crystal & space group & case & functional & magnetic moment [μ_B/atom] \\
\hline
cesium vanadium molybdenum oxide CsVMo2O8 & P-3m1 & (10-10) facet, film thickness 14.7 Å & HISS & 0.17 \\
GdP & Fm-3m & - & GGA-PBEsol & 3.49 \\